a-Ga-Zn-O (cation ratio Ga:Zn = 5:1), O atom (bonded to 3 Ga at 1.86 to 1.94 Å), defect-free, melt-quenched sample 2 by r²SCAN with semicore states (remark: such values missed their lab check; a learned potential made the glass) -> C_Q (e²qQ/h) of ¹⁷O 6.29 MHz
clean molybdenum (110) surface, MoOF4 adsorbed on a full inhibitor layer of acetylacetone (enol) (bound by Hacac → C5H7O2* + ½ H2; 3.3 per nm²), cell footprint 1.54 nm² by r²SCAN+rVV10 (remark: the adsorbed precursor is ionized, so this holds only at about one per cell) -> minimum interatomic distance between F of the adsorbed molecule and H of the inhibitor layer 2.22 angstrom, z-position of the precursor Mo relative to the top heavy atom of the undisturbed layer 2.5 angstrom, q_Bader of the adsorbed molecule -0.75 e
gaseous InCl3⁻, doublet, anion of: indium trichloride by ωB97X-D3(BJ) -> harmonic normal-mode frequency no. 1 of 6 counted from the lowest 82 cm-1, harmonic normal-mode frequency no. 2 of 6 counted from the lowest 84 cm-1, harmonic normal-mode frequency no. 3 of 6 counted from the lowest 106 cm-1, harmonic normal-mode frequency no. 4 of 6 counted from the lowest 292 cm-1, harmonic normal-mode frequency no. 5 of 6 counted from the lowest 296 cm-1, harmonic normal-mode frequency no. 6 of 6 counted from the lowest 296 cm-1
the reaction Al(CH3)2Cl* → Al(CH3)2* + Cl* on Al/Co-terminated CoAl(110) by RPBE//rev-vdW-DF2 (remark: this method puts whole depositions too far uphill) -> energy of reaction with all species adsorbed separately -0.19 eV
the reaction Cu(P(CH3)3)(acac)* → Cu(P(CH3)3)* + acac* on Al-terminated θ-CuAl2(001), acac: acetylacetonate by RPBE//rev-vdW-DF2 (remark: this method puts whole depositions too far uphill; a bond is so stretched that an adsorbate may be little more than its pieces; the surface itself rearranges) -> energy of reaction with all species adsorbed separately -0.83 eV
zincblende AlP [F-43m, cubic], substitutional Ga impurity at the Al site, with 1 × 10²⁰ cm⁻³ of charge-neutral defects by PBEsol (partly with r²SCAN force constants) + T-matrix and Boltzmann transport (remark: the same calculation in r2SCAN missed its lab check) -> average phonon-defect relaxation rate 1/τ at 1 THz, mass mismatch only 0.12 ns⁻¹, average phonon-defect relaxation rate 1/τ at 1.5 THz, mass mismatch only 0.82 ns⁻¹, average phonon-defect relaxation rate 1/τ at 2 THz, mass mismatch only 4.3 ns⁻¹, average phonon-defect relaxation rate 1/τ at 3 THz, mass mismatch only 78 ns⁻¹, average phonon-defect relaxation rate 1/τ at 4 THz, mass mismatch only 43 ns⁻¹, average phonon-defect relaxation rate 1/τ at 6 THz, mass mismatch only 27 ns⁻¹
isolated Y⁰–Sn⁰ atom pair, lowest-lying state found, taken as positive with the positive pole at Sn by scalar-relativistic r²SCAN -> μ at 0.7 Å separation -4.44 D, μ at 0.8 Å separation -5.36 D, μ at 0.9 Å separation -5.89 D, μ at 1 Å separation -6.46 D, μ at 1.1 Å separation -6.82 D, μ at 1.2 Å separation -6.86 D
the aqueous cleavage of the Si-Ge bond of SiH2(OH)-Ge(GeH3)3 (a cluster model of SiGe) by OH⁻, 3 further explicit waters, etchant at 1 mol/L, an alternative to the lowest path found, direct path with no adduct by ωB97M-V/C-PCM//B3LYP-D4 (remark: this method missed its lab check; ωB97M-V's barriers for Ge and SiGe are far above those from measured etch rates) -> ΔG‡ at 25 °C (maximum rise in G from the reactants or any prior minimum) 50.4 kJ mol⁻¹
methylated a-SiO2 (SiOCH model) with 2.8 Si-CH3 and 1.4 OH per nm², reaction C5HF6O2* + H2 → Hhfac + H* at a full inhibitor layer of hexafluoroacetylacetone (enol) (bound by Hhfac + OH* → C5HO2F6* + H2O; 0.7 per nm²), supercell area 1.45 nm², p_gas = 10 Pa by transition-state theory on r²SCAN+rVV10 (remark: this method missed its lab check on layers' densities and losses; one patch of a glass that a learned potential made; the slab may have a lower form) -> base-10 logarithm of the per-site net rate in s⁻¹ at 150 °C, assuming no competing reactions -19.1, base-10 logarithm of the per-site net rate in s⁻¹ at 250 °C, assuming no competing reactions -15.2, base-10 logarithm of the per-site net rate in s⁻¹ at 350 °C, assuming no competing reactions -12.5, base-10 logarithm of the per-site net rate in s⁻¹ at 450 °C, assuming no competing reactions -10.6
ZrSiO4 [I41/amd, tetragonal], substitutional Au impurity at the Si site by DD-RSH-CAM (remark: spin-orbit coupling matters here, and is left out; less sure for a partly filled d or f shell) -> (+1/0) thermodynamic transition level above the valence band edge 1.65 eV, (+1/0) thermodynamic transition level below the conduction band edge 6.32 eV, (0/-1) thermodynamic transition level above the valence band edge 2.86 eV, (0/-1) thermodynamic transition level below the conduction band edge 5.12 eV, (-1/-2) thermodynamic transition level above the valence band edge 4.12 eV, (-1/-2) thermodynamic transition level below the conduction band edge 3.86 eV
gas-phase reaction Sn(nPr)4 → Sn(nPr)3 + nPr by ωB97M(2)//PBE0-D3(BJ) -> BDE_298 286.0 kJ mol⁻¹
CuAu-I ordered InGaAs2 [P-4m2, tetragonal], complex formed by a substitutional C impurity at the As site and a H interstitial defect, chemically ordered alloy, most stable configuration at every charge state by DD-r²SCAN (remark: not checked against measurements) -> relaxation volume in charge state 0 -10.4 Å^3, slope of the defect formation energy versus biaxial strain in the (001) plane (tensile positive) for charge state 0 22 meV/%, min. dE_f/dε over orientations (uniaxial stress ∥ [100], tetragonal cell, tensile ε > 0, q = 0) -17 meV/%, maximum strain derivative of the defect formation energy over orientations, uniaxial tension along [100] of the tetragonal cell, charge state 0 39 meV/%
gas-phase reaction Zn(NiPr2)2 → Zn(NHiPr)(NiPr2) + propene by ωB97M-V//PBE0-D3(BJ) (remark: not checked against measurements) -> enthalpy of reaction at 298 K 77.0 kJ mol⁻¹, Gibbs free energy change of the reaction at 298 K and 1 bar 18 kJ mol⁻¹, Gibbs free energy change of the reaction at 500 K and 1 bar -24 kJ mol⁻¹, Gibbs free energy change of the reaction at 700 K and 1 bar -66 kJ mol⁻¹
HfGa2 [I41/amd, tetragonal], r2SCAN-relaxed structure by r²SCAN+SOC -> mean Fermi velocity vF 6.30 ×10⁵ m/s
the gas-phase reaction Sn(NMe2)(OiPr)3 → Sn(OiPr)3 + NMe2 by PBE0-D3(BJ) -> d(Sn-N) to the leaving ligand in the reactant 2.000 angstrom, total Wiberg-Mayer bond order to the leaving ligand 0.81, relaxed bond force constant k_relaxed for the bond that dissociates 277 N/m, sum of Bader atomic charges over the leaving ligand in the reactant -0.50 e, bond snapping energy (electronic, unrelaxed fragments) 256 kJ mol⁻¹
bond scission in Ta(NH3)I3* to give TaI3* and NH3* on the N-terminated ε-TaN(10-11) slab by rev-vdW-DF2 (remark: this method missed its lab check; only an estimate, as no saddle converged) -> transition-state energy relative to the adsorbed reactant 0.65 eV
wurtzite ZnO, Mg interstitial defect, lowest-energy structure on the migration pathway by DFT-PBEsol (remark: a rival form or path lies close; not checked against measurements) -> minimum principal component of the elastic dipole tensor, charge state +2, Fermi level at the valence band maximum (positive for expansion) 8.0 eV, elastic dipole P_mid (intermediate eigenvalue, positive for outward expansion of the crystal), charge +2, EF = VBM 12.8 eV, highest principal component of the elastic dipole tensor, P_max (charge state +2, Fermi level at the valence band maximum, positive for expansion of the host) 12.8 eV
amorphous Si3N4 with 4.3 NH2 and 4.3 NH per nm², H2 adsorbed on a full inhibitor layer of benzotriazole (bound by benzotriazole + NH2* → C6H4N3* + NH3; 3.4 per nm²), 1.16 nm² cell, gas at 10 Pa by transition-state theory on rev-vdW-DF2//r²SCAN+rVV10 (remark: r2SCAN+rVV10 missed its lab check on layers' densities and losses; one patch of a glass that a learned potential made; the slab has a lower form) -> log₁₀ of the equilibrium fractional surface coverage of the undissociated molecule at 250 °C, reactions excluded -7.2
W [Im-3m], randomly placed interstitial N atoms, 3.0 per 100 lattice sites by r²SCAN on PBEsol geometries -> estimated relative weight of W states in the Fermi-level PDOS 99 %, estimated relative weight of N states in the Fermi-level PDOS 1 %
lone calcium atom on a free-standing one-layer 1H-WS2 membrane with one missing S atom in the top face by r²SCAN+rVV10 (remark: not checked against measurements; assumes that the spin changes freely) -> penetration barrier from above, relative to the landing site 8.76 eV, Eb(bottom→top) through the sheet, referenced to the landing site 7.33 eV
one Zn atom on free-standing monolayer h-BN with a divacancy by r²SCAN+rVV10 (remark: this method missed its lab check) -> binding energy at the most stable site, relative to the free atom (positive = bound) 5.67 eV, adsorption energy at the most stable site relative to bulk Zn, negative if more stable than the bulk -3.98 eV, energy at the global minimum site vs. adatom on the pristine sheet -5.53 eV
tetragonal PbTiO3 [P4mm, tetragonal], substitutional Ru impurity at the Pb site, dopant-favourable growth limit, (Δμ_Ru, Δμ_Pb) = (0, -0.9) eV with respect to the elements by r²SCAN with HSE06 band edges (remark: not checked against measurements) -> E_f(q = -2, EF = E_VBM) 6.14 eV, formation energy with the Fermi level at midgap 2.19 eV
an isolated pair of neutral S and Sr atoms, lowest electronic state found, relative to the separate atoms by scalar-relativistic LDA (remark: not checked against measurements) -> pair interaction energy at an interatomic distance of 1.8 Å 1.151 eV, pair interaction energy at an interatomic distance of 2 Å -2.534 eV, pair interaction energy at an interatomic distance of 2.2 Å -4.086 eV
ferroelectric orthorhombic (Pca2_1) HfO2 with 1.56% uncompensated oxygen vacancies (per O site), constrained to polar-phase (001) (ε_biaxial = -2%), own most stable orientation, Hf32O63 per cell by r²SCAN+rVV10 (remark: not checked against measurements) -> theoretical band gap (counting any defect levels) 2.08 eV